## cubic Y2O3, complex formed by F incorporated on the O sublattice and Ge incorporated on the Y sublattice, charge -1, spin 1/2, on the Y site with 6 O at a mean 2.28 Å, about C1 symmetry, nucleus: Y with 1 F at 2.22 Å and 5 O at 2.23 to 2.34 Å, 3.48 Å from the atom with the most spin
r²SCAN on HSE06 geometries results
remark: the isotropic part lacks core polarization
⁸⁹Y isotropic hyperfine coupling constant: -9.69 MHz
Y-89 axial HFCC b (A∥ = a_iso + 2b): -1.92 MHz